Simulation summary

hafnium germanate (HfGeO4) in #31
functional: DSH
computed minimum direct band gap: 4.881 eV

HfCl2Br2 in #13
functional: PET-OMat-S+D3(BJ) (machine-learned potential)
V/N: 30.1 A^3/atom

LaIrGe in #109
functional: hybrid DFT (HSE06)
computed band gap: 0.00 eV
experiment: band gap = 0 eV (tI12 (LaPtSi), a metal, no gap)

BaCu4As2 in #65, P = 20 GPa
functional: DFT (LDA)
N(E) within ~0.2 eV of EF: 0.326 states/eV per atom

Sc3FeO in #221
functional: DFT-PBEsol
K0: 107 GPa

YRuGa in #187
functional: DFT-PBEsol
N(E) within ~0.2 eV of EF: 0.677 states/eV per atom
mean carrier speed at the Fermi energy: 4.756 10⁵ m/s
shear modulus (VRH average): 34.61 GPa
aggregate Young's modulus Y (VRH): 94.33 GPa
elastic modulus C11: 203.3 GPa
elastic modulus C12: 147.5 GPa

MgFeF6 in #148, (0001) plane strained biaxially by +0.8%
functional: PET-OMat-S (machine-learned potential)
V/N: 13.1 A^3/atom

ordered Ni2Sn0.5Si0.5O4 in #216, P = 4 GPa
functional: r2SCAN+rVV10
max. atomic spin moment ms: 1.664 Bohr magnetons

WReS3Te in #156, +2.25% shear deformation between [0001] and [1-100]
functional: HISS
computed band gap: 0.00 eV

WFe5 in #189, lattice parameters set to WNi5 values
functional: SevenNet-0 (machine-learned potential)
lowest ω_opt(Γ) (< 0 if imaginary): 113.3 1/cm

AgPbTeF in P4/nmm, at 6 GPa
functional: PET-OMat-S+D3(BJ) (machine-learned potential)
V/N: 20.1 A^3/atom

PtAg3 in #221, +3% axial strain in the [111] direction
functional: AM05
V/N: 16.3 A^3/atom